First-principles data

We ran HISS on H_i close to the Si(001)–Al₂O₃ boundary (0.5 Å into the amorphous Al2O3 from interface 1, the upper (001) face of Si against Al2O3, bonded to 1 O at charge +1, bonded to 1 Al at charge -1, Fermi level at the VBM of Si, against H2 molecules) (remark: one site in one model; its rebonding leaves an atom further out short of a bond; not checked against measurements) and found that its formation energy (charge 0) is 0.66 eV.

We ran r²SCAN on a neutral Ni vacancy (VNi) in NiSi₂ (Fm3̄m) (rich limits set by the pure elements or spontaneous vacancies, ignoring other compounds) (remark: not checked against measurements) and found that its formation energy (Ni-rich) is 1.78 eV and its formation energy (Si-rich) is 1.45 eV.